DFT results

1. clean Ir(111), ordered monolayer of the carboxylic acid C8H8O2 (R-COOH → RCOO* + ½ H2, R = benzyl), 4.49 molecules per square nanometre, with 2 in the computational cell: BEEF-vdW on rev-vdW-DF2 geometries (remark: this kind of calculation missed its lab check; such changes were mostly too negative) change in work function on coating -1.76 eV
2. clean Ag(111), ordered monolayer of the carboxylic acid C13H10O2 (R-COOH → RCOO* + ½ H2, R = biphenyl-4-yl), 4.63 molecules per square nanometre, with 2 in the computational cell: r2SCAN+rVV10 on rev-vdW-DF2 geometries (remark: this kind of calculation missed its lab check; such changes were mostly too negative) change in work function on coating -0.81 eV